Simulation summary

We ran harmonic phonons (r²SCAN+U, with PBEsol+U's Born charges) on Lu2Mo2O7 (I41/a) (element: Lu) and found that its root-mean-square displacement of Lu along one axis at 0 K by r2SCAN+U is 0.0368 Å and its root-mean-square displacement of Lu along one axis at 298 K by r2SCAN+U is 0.104 Å.